Computed values

Measurements on unstrained NiS (NiAs type, P63/mmc) find a density of 5.5 g/cm³. Measurements on unstrained NiS (β, hexagonal, P63/mmc) find a = 9.62 Å. Within PBE, alpha-NiS in P63/mmc (-0.75% uniaxial strain along [1-100]) is found to have a lattice parameter a of 3.435 Å, a cell parameter along the c axis of 5.197 Å, a mass per unit volume of 5.641 g/cm^3, an average nearest-neighbor distance ⟨dNN⟩ of 2.365 Å, a shortest Ni–X distance (X in the first shell) of 2.365 Å and a d_max from Ni to its first coordination shell of 2.598 Å.

When Mg2SiO4 (Fd-3m) is measured, a = 8.071 Å (ringwoodite) and the density is 3.563 g/cm³ (γ (ringwoodite), 298 K). Within PBE, ringwoodite (Mg₂SiO₄) is found to have a lattice parameter a of 8.142 Å, a mass per unit volume of 3.463 g/cm^3 and an average nearest-neighbor distance ⟨dNN⟩ of 1.796 Å.

Within rev-vdW-DF2, the tungsten molybdenum selenide W₃MoSe₈ in No. 25 (-1.6% uniaxial strain along [100]) is found to have a lattice parameter a of 3.249 Å, a lattice constant b of 13.11 Å, a cell parameter along the c axis of 5.739 Å, a mass per unit volume of 8.688 g/cm^3, an average nearest-neighbor distance ⟨dNN⟩ of 2.536 Å and a shortest Mo–X distance (X in the first shell) of 2.532 Å.

Within PBE, ZrTaSiGe in No. 25 is found to have a lattice parameter a of 3.752 Å, a lattice constant b of 7.707 Å, a cell parameter along the c axis of 4.856 Å, a mass per unit volume of 8.819 g/cm^3, an average nearest-neighbor distance ⟨dNN⟩ of 2.677 Å and a shortest Si–X distance (X in the first shell) of 2.650 Å.